breakup of surface-bound SiI3N(CH3)2 into surface-bound SiI2N(CH3)2 and I fragments on (021)-oriented, Si-terminated C49 TiSi2 (crystal axes chosen so that a < c < b) by harmonic transition-state theory on RPBE//rev-vdW-DF2 -> log10 kb (s⁻¹ per site, unit coverages) at 300 °C 3.9, common logarithm of the reaction probability per molecule striking the surface from the gas at 300 °C -11.9
step N2H4* + F* → NH2NH* + HF* on Mo(110) with a preadsorbed F coverage of 10.7 nm⁻², cell cross-section 1.12 nm^2 by harmonic transition-state theory on rev-vdW-DF2 (remark: this method missed its lab check on clean surfaces' barriers; an adsorbed state may be short-lived; the layer has a lower arrangement that the search missed; the layer rearranges into a higher form than its reference, and a lower one may exist) -> log10 kb (s⁻¹ per site, unit coverages) at 300 °C 6.2
the reaction SiHBr3* → SiHBr2* + Br* on Si-terminated hexagonal MoSi2(10-11) by harmonic transition-state theory on RPBE//rev-vdW-DF2 (remark: the surface itself rearranges; the saddle is mainly another motion than the bond's breaking; further bonds break past the saddle) -> log10 kb (s⁻¹ per site, unit coverages) at 300 °C 3.8
elementary step SiClI3* + * → SiI3* + Cl* on tetragonal WSi2(112) with Si termination by harmonic transition-state theory on rev-vdW-DF2 (remark: this method missed its lab check on barriers) -> log10 kb (s⁻¹ per site, unit coverages) at 300 °C -0.8, common logarithm of the reaction probability per molecule striking the surface from the gas at 300 °C 0.0
reaction Co(CH3CH(CH3)NCHCNCH(CH3)CH3)(iPr-dad)* → Co(iPr-dad)* + CH3CH(CH3)NCHCNCH(CH3)CH3* on Si-terminated CoSi2(111), iPr-dad: 1,4-diisopropyl-1,4-diazabutadiene by harmonic transition-state theory on RPBE//rev-vdW-DF2 (remark: the barrier may be too low, as DFT didn't follow the whole path; the barrier may be far too high, as the path may not begin at the reactant's lowest pose; DFT didn't follow the whole path) -> log10 kb (s⁻¹ per site, unit coverages) at 300 °C -7.0
SiH2Cl2(ads) → SiH2Cl(ads) + Cl(ads) on the Ru(0001) surface by harmonic transition-state theory on r2SCAN+rVV10//rev-vdW-DF2 (remark: the same calculation in rev-vdW-DF2 missed its lab check on barriers; it probably has a faster way to split; no saddle was found on the path; a reactant or product has no intact minimum) -> log10 kb (s⁻¹ per site, unit coverages) at 300 °C -16.9
CH2C* → CH2* + C* on Co/Si-terminated CoSi(100) by harmonic transition-state theory on RPBE//rev-vdW-DF2 (remark: the surface itself rearranges) -> log10 kb (s⁻¹ per site, unit coverages) at 300 °C 6.3
reaction O2* → 2 O* on Al-terminated RuAl(100) precovered with 16.7 O per nm², cell cross-section 1.07 nm^2 by harmonic transition-state theory on rev-vdW-DF2 (remark: this method missed its lab check on clean surfaces' barriers; the surface itself rearranges; the layer rearranges into a lower form than its reference; the layer has a lower arrangement that the search missed; the barrier may be too high, as the path starts above the reactants' lowest state; counts from the reactant's rearranged layer; the top may be too high, as its layer is in a higher form than the reactant's; no saddle was found on the path) -> log10 kb (s⁻¹ per site, unit coverages) at 300 °C -59.0
the reaction Al(iPr-amd)I* → AlI* + iPr-amd* on Al/Co-terminated CoAl(110), iPr-amd: N,N'-diisopropylacetamidinate by harmonic transition-state theory on optB88-vdW//rev-vdW-DF2 (remark: the same calculation in rev-vdW-DF2 missed its lab check on barriers; the program warned about an electronic state; the barrier may be far too high, as the path may not begin at the reactant's lowest pose) -> log10 kb (s⁻¹ per site, unit coverages) at 300 °C 9.4
reaction Al(hfac)(CH3)* → Al(CH3)* + hfac* on Al-terminated θ-CuAl2(001), hfac: hexafluoroacetylacetonate by harmonic transition-state theory on r2SCAN+rVV10//rev-vdW-DF2 (remark: the same calculation in rev-vdW-DF2 missed its lab check on barriers; the surface itself rearranges; the saddle has no imaginary mode on a rigid slab; the barrier may be too low, as DFT didn't follow the whole path) -> log10 kb (s⁻¹ per site, unit coverages) at 300 °C 3.6
elementary step *CH2CC → *CHCC + *H over Sc/Si-terminated ScSi(010) (lattice parameters ordered c < a < b) by harmonic transition-state theory on RPBE//rev-vdW-DF2 (remark: the program warned about an electronic state) -> log10 kb (s⁻¹ per site, unit coverages) at 300 °C 3.7
the reaction SiH2I2* → SiH2I* + I* on Si-terminated NbSi2(10-12) by harmonic transition-state theory on r2SCAN+rVV10//rev-vdW-DF2 (remark: the same calculation in rev-vdW-DF2 missed its lab check on barriers; a bond is so stretched that an adsorbate may be little more than its pieces; it probably has a faster way to split) -> log10 kb (s⁻¹ per site, unit coverages) at 300 °C 5.2
CH2OH* decomposition to HCHO* + H* over Mo/N-terminated β-Mo2N(001) by harmonic transition-state theory on r2SCAN+rVV10//rev-vdW-DF2 (remark: the same calculation in rev-vdW-DF2 missed its lab check on barriers) -> log10 kb (s⁻¹ per site, unit coverages) at 300 °C -0.9
scission of surface-bound Ti(NH3)Cl4 into surface-bound TiCl4 and NH3 on the N/Ti termination of TiN(100) by harmonic transition-state theory on rev-vdW-DF2 (remark: this method missed its lab check on barriers; a lower minimum than the products' lies just after the saddle; only an estimate, as no saddle converged) -> log10 kb (s⁻¹ per site, unit coverages) at 300 °C 8.0
NH decomposition (NH* → H* + N*) over F-modified Rh(111) with 13.9 F adatoms per nm², cell cross-section 1.01 nm^2 by harmonic transition-state theory on r2SCAN+rVV10//rev-vdW-DF2 (remark: the same calculation in rev-vdW-DF2 missed its lab check on clean surfaces' barriers; an adsorbed atom has sunk below the surface; the slab's lower magnetic state isn't used) -> log10 kb (s⁻¹ per site, unit coverages) at 300 °C 6.1
CH3CH2C(O)CHCHCHCH(ads) → CH3CHC(O)CHCHCHCH(ads) + H(ads) on the Ni(111) surface by harmonic transition-state theory on optB88-vdW//rev-vdW-DF2 (remark: the same calculation in rev-vdW-DF2 missed its lab check on barriers; close to its periodic image, so may depend on the cell's size) -> log10 kb (s⁻¹ per site, unit coverages) at 300 °C 8.0